Within LDA, sphalerite (zinc sulfide) ([110] axis strained uniaxially by +3%) is found to have an energy relative to the unstrained cell of 4.899 meV/atom and a uniaxial stress, positive in tension of 2.982 GPa.
tetragonal Pd8TeS [P-4] (-2.4% equibiaxial strain in (001), other strain components zero) was studied in r2SCAN (remark: without LO-TO splitting), where its top optical phonon equals 300 cm-1.